Co8Mn (space group I4/mmm, No. 139) / DFT-r2SCAN / number of electrons in occupied 3d states per Mn atom 5.8 / EF-referenced center of mass of the occupied Mn 3d partial DOS -2.38 eV / number of electrons in occupied 3d states per Co atom 7.8 / EF-referenced center of mass of the occupied Co 3d partial DOS -2.80 eV
Na3Yb2CrO6 (space group C2/m) / r2SCAN+U / number of electrons in occupied 2p states per O atom 5.1 / centroid of the occupied O 2p PDOS (E_VBM = 0) -2.53 eV
AsC2SbV4 (space group P-6m2, No. 187) / DFT-r2SCAN / number of electrons in occupied 3d states per V atom 3.9 / EF-referenced center of mass of the occupied V 3d partial DOS -2.71 eV / number of electrons in occupied 2p states per C atom 3.4 / EF-referenced center of mass of the occupied C 2p partial DOS -4.46 eV / number of electrons in occupied 5s states per Sb atom 1.6 / EF-referenced center of mass of the occupied Sb 5s partial DOS -10.19 eV
Br6KMn2Rb (space group C2/c, No. 15) / r2SCAN+U+rVV10 / number of electrons in occupied 4p states per Br atom 5.7 / centroid of the occupied Br 4p PDOS (E_VBM = 0) -1.31 eV
CoGaF5 (space group C2/c) / r2SCAN+U / number of electrons in occupied 2p states per F atom 5.6 / centroid of the occupied F 2p PDOS (E_VBM = 0) -3.69 eV
La2Pd3Sn4Ge (space group P-4m2) / DFT-r2SCAN / number of electrons in occupied 5s states per Sn atom 1.4 / EF-referenced center of mass of the occupied Sn 5s partial DOS -7.69 eV / number of electrons in occupied 5p states per Sn atom 2.7 / EF-referenced center of mass of the occupied Sn 5p partial DOS -3.11 eV / number of electrons in occupied 4s states per Ge atom 1.5 / EF-referenced center of mass of the occupied Ge 4s partial DOS -8.52 eV
HfPt5Zn2 (space group I4/mmm) / DFT-r2SCAN / number of electrons in occupied 5d states per Hf atom 2.9 / EF-referenced center of mass of the occupied Hf 5d partial DOS -3.74 eV / number of electrons in occupied 5d states per Pt atom 9.1 / EF-referenced center of mass of the occupied Pt 5d partial DOS -3.47 eV / number of electrons in occupied 3d states per Zn atom 10 / EF-referenced center of mass of the occupied Zn 3d partial DOS -7.33 eV
Cu2LaSb2Sr (space group P-3m1, No. 164) / r2SCAN+rVV10 / number of electrons in occupied 5d states per La atom 2.3 / EF-referenced center of mass of the occupied La 5d partial DOS -2.44 eV / number of electrons in occupied 4f states per La atom 0.2 / EF-referenced center of mass of the occupied La 4f partial DOS -2.12 eV / number of electrons in occupied 3d states per Cu atom 9.8 / EF-referenced center of mass of the occupied Cu 3d partial DOS -3.40 eV
C2PtSc4 (space group Cmcm, No. 63) / DFT-r2SCAN / number of electrons in occupied 3d states per Sc atom 1.7 / EF-referenced center of mass of the occupied Sc 3d partial DOS -2.29 eV / number of electrons in occupied 5d states per Pt atom 9.1 / EF-referenced center of mass of the occupied Pt 5d partial DOS -3.74 eV / number of electrons in occupied 2p states per C atom 3.5 / EF-referenced center of mass of the occupied C 2p partial DOS -2.00 eV
Fe5Rh3 (space group Cmmm, No. 65) / DFT-r2SCAN / number of electrons in occupied 3d states per Fe atom 6.5 / EF-referenced center of mass of the occupied Fe 3d partial DOS -3.44 eV / number of electrons in occupied 4d states per Rh atom 8.4 / EF-referenced center of mass of the occupied Rh 4d partial DOS -3.33 eV
Br2Cl2CuFe (space group P1, No. 1) / r2SCAN+U+rVV10 / number of electrons in occupied 3d states per Cu atom 9.7 / centroid of the occupied Cu 3d PDOS (E_VBM = 0) -0.76 eV / number of electrons in occupied 3d states per Fe atom 6.0 / centroid of the occupied Fe 3d PDOS (E_VBM = 0) -6.23 eV / number of electrons in occupied 4p states per Br atom 5.5 / centroid of the occupied Br 4p PDOS (E_VBM = 0) -2.84 eV
Am3BiO14Sn4 (space group R-3m, No. 166) / DFT-r2SCAN / number of electrons in occupied 2p states per O atom 4.9 / centroid of the occupied O 2p PDOS (E_VBM = 0) -4.25 eV
PdSc2Si3 (space group Cm, No. 8) / DFT-r2SCAN / number of electrons in occupied 3d states per Sc atom 2.0 / EF-referenced center of mass of the occupied Sc 3d partial DOS -2.12 eV / number of electrons in occupied 4d states per Pd atom 9.3 / EF-referenced center of mass of the occupied Pd 4d partial DOS -4.34 eV / number of electrons in occupied 3p states per Si atom 3.0 / EF-referenced center of mass of the occupied Si 3p partial DOS -3.96 eV
Cs2S6UY2 (space group C2/m, No. 12) / r2SCAN+rVV10 / number of electrons in occupied 5p states per Cs atom 6.0 / centroid of the occupied Cs 5p PDOS (E_VBM = 0) -8.93 eV / number of electrons in occupied 4d states per Y atom 1.7 / number of electrons in occupied 6d states per U atom 2.3 / number of electrons in occupied 5f states per U atom 2.8 / centroid of the occupied U 5f PDOS (E_VBM = 0) -0.70 eV
S5Sn4 (space group I4/m, No. 87) / r2SCAN+rVV10 / number of electrons in occupied 5s states per Sn atom 1.7 / EF-referenced center of mass of the occupied Sn 5s partial DOS -6.09 eV / number of electrons in occupied 5p states per Sn atom 1.8 / number of electrons in occupied 3p states per S atom 4.6 / EF-referenced center of mass of the occupied S 3p partial DOS -3.51 eV
P3Pd4Sr2 (space group I-4m2, No. 119) / DFT-r2SCAN / number of electrons in occupied 4d states per Pd atom 9.3 / EF-referenced center of mass of the occupied Pd 4d partial DOS -3.13 eV / number of electrons in occupied 3p states per P atom 4.0 / EF-referenced center of mass of the occupied P 3p partial DOS -3.54 eV
BMnZn (space group Cmcm, No. 63) / DFT-r2SCAN / number of electrons in occupied 3d states per Mn atom 5.8 / EF-referenced center of mass of the occupied Mn 3d partial DOS -2.78 eV / number of electrons in occupied 3d states per Zn atom 9.9 / EF-referenced center of mass of the occupied Zn 3d partial DOS -7.96 eV / number of electrons in occupied 2p states per B atom 2.9 / EF-referenced center of mass of the occupied B 2p partial DOS -5.18 eV
In2Ti5W (space group I4/mmm, No. 139) / DFT-r2SCAN / number of electrons in occupied 3d states per Ti atom 2.9 / EF-referenced center of mass of the occupied Ti 3d partial DOS -1.34 eV / number of electrons in occupied 5d states per W atom 5.2 / EF-referenced center of mass of the occupied W 5d partial DOS -1.68 eV / number of electrons in occupied 5s states per In atom 1.2 / EF-referenced center of mass of the occupied In 5s partial DOS -6.11 eV
Ga4Ir2PdSr (space group R-3m, No. 166) / DFT-r2SCAN / number of electrons in occupied 5d states per Ir atom 8.1 / EF-referenced center of mass of the occupied Ir 5d partial DOS -2.79 eV / number of electrons in occupied 4d states per Pd atom 9.2 / EF-referenced center of mass of the occupied Pd 4d partial DOS -3.98 eV / number of electrons in occupied 4s states per Ga atom 1.2 / EF-referenced center of mass of the occupied Ga 4s partial DOS -6.87 eV
AgAu2BaGa2 (space group P-3m1, No. 164) / DFT-r2SCAN / number of electrons in occupied 4s states per Ga atom 1.5 / EF-referenced center of mass of the occupied Ga 4s partial DOS -6.23 eV / number of electrons in occupied 4p states per Ga atom 2.6 / EF-referenced center of mass of the occupied Ga 4p partial DOS -2.98 eV
RbCeSe2 (space group R-3m) / r2SCAN+rVV10 / number of electrons in occupied 4p states per Rb atom 6.0 / centroid of the occupied Rb 4p PDOS (E_VBM = 0) -11.63 eV / number of electrons in occupied 5d states per Ce atom 1.7 / number of electrons in occupied 4f states per Ce atom 1.2 / centroid of the occupied Ce 4f PDOS (E_VBM = 0) -0.24 eV / number of electrons in occupied 4p states per Se atom 4.8
LiSrB3S6 (space group Cc) / DFT-r2SCAN / number of electrons in occupied 2p states per B atom 2.3 / number of electrons in occupied 3p states per S atom 4.6 / centroid of the occupied S 3p PDOS (E_VBM = 0) -2.18 eV
Mg5PdY (space group Cmcm, No. 63) / DFT-r2SCAN / number of electrons in occupied 4d states per Y atom 2.6 / EF-referenced center of mass of the occupied Y 4d partial DOS -1.76 eV / number of electrons in occupied 4d states per Pd atom 9.5 / EF-referenced center of mass of the occupied Pd 4d partial DOS -3.47 eV
Al4IrPdSc2 (space group Amm2, No. 38) / DFT-r2SCAN / number of electrons in occupied 3d states per Sc atom 1.8 / EF-referenced center of mass of the occupied Sc 3d partial DOS -2.00 eV / number of electrons in occupied 5d states per Ir atom 8.2 / EF-referenced center of mass of the occupied Ir 5d partial DOS -3.08 eV / number of electrons in occupied 4d states per Pd atom 9.3 / EF-referenced center of mass of the occupied Pd 4d partial DOS -4.14 eV
GaIr4Sn3Y2 (space group P-4m2, No. 115) / DFT-r2SCAN / number of electrons in occupied 4p states per Ga atom 2.2 / EF-referenced center of mass of the occupied Ga 4p partial DOS -3.67 eV / number of electrons in occupied 5s states per Sn atom 1.3 / EF-referenced center of mass of the occupied Sn 5s partial DOS -8.40 eV / number of electrons in occupied 5p states per Sn atom 2.7 / EF-referenced center of mass of the occupied Sn 5p partial DOS -3.77 eV
MoPd9Zn2 (space group P4/mmm, No. 123) / DFT-r2SCAN / number of electrons in occupied 4d states per Mo atom 5.0 / EF-referenced center of mass of the occupied Mo 4d partial DOS -3.12 eV / number of electrons in occupied 4d states per Pd atom 9.3 / EF-referenced center of mass of the occupied Pd 4d partial DOS -2.84 eV / number of electrons in occupied 3d states per Zn atom 10 / EF-referenced center of mass of the occupied Zn 3d partial DOS -6.86 eV
PSSe3Y (space group P-1, No. 2) / r2SCAN+rVV10 / number of electrons in occupied 4d states per Y atom 1.7 / number of electrons in occupied 3p states per P atom 2.9 / number of electrons in occupied 4p states per Se atom 4.4 / centroid of the occupied Se 4p PDOS (E_VBM = 0) -2.23 eV / number of electrons in occupied 3p states per S atom 4.6 / centroid of the occupied S 3p PDOS (E_VBM = 0) -2.85 eV
AuBi3Pd6 (space group C2/m, No. 12) / DFT-r2SCAN / number of electrons in occupied 4d states per Pd atom 9.4 / EF-referenced center of mass of the occupied Pd 4d partial DOS -2.73 eV / number of electrons in occupied 5d states per Au atom 9.7 / EF-referenced center of mass of the occupied Au 5d partial DOS -3.89 eV / number of electrons in occupied 6s states per Bi atom 1.8 / EF-referenced center of mass of the occupied Bi 6s partial DOS -11.13 eV
BaLaNiO4 (space group I4mm) / r2SCAN+U / number of electrons in occupied 5p states per Ba atom 5.8 / EF-referenced center of mass of the occupied Ba 5p partial DOS -10.76 eV / number of electrons in occupied 5d states per La atom 1.2 / EF-referenced center of mass of the occupied La 5d partial DOS -2.83 eV / number of electrons in occupied 4f states per La atom 0.2 / EF-referenced center of mass of the occupied La 4f partial DOS -2.09 eV
CdHK2S4Sb (space group P-1, No. 2) / r2SCAN+rVV10 / number of electrons in occupied 3p states per K atom 6.0 / centroid of the occupied K 3p PDOS (E_VBM = 0) -12.87 eV / number of electrons in occupied 4d states per Cd atom 10 / centroid of the occupied Cd 4d PDOS (E_VBM = 0) -7.45 eV / number of electrons in occupied 5s states per Sb atom 1.7 / centroid of the occupied Sb 5s PDOS (E_VBM = 0) -8.10 eV
As3Cu3Sm2 (space group Pnma, No. 62) / DFT-r2SCAN / number of electrons in occupied 5d states per Sm atom 2.2 / number of electrons in occupied 3d states per Cu atom 9.7 / EF-referenced center of mass of the occupied Cu 3d partial DOS -3.36 eV / number of electrons in occupied 4s states per As atom 1.6 / EF-referenced center of mass of the occupied As 4s partial DOS -11.55 eV / number of electrons in occupied 4p states per As atom 4.0
FeK3O8P2 (space group P-3m1, No. 164) / r2SCAN+U / number of electrons in occupied 2p states per O atom 5.1 / centroid of the occupied O 2p PDOS (E_VBM = 0) -2.71 eV